Formula	Symmetry	Method	Remark	Energy of mixing from NiCu3 and NiAu3 in the R-3m structure [meV/atom]
Ni-Cu-Au compound Ni₂Cu₃Au₃	P2/m	DFT-PBEsol	doubtful: it includes the strain energy of another functional's geometry	-27.76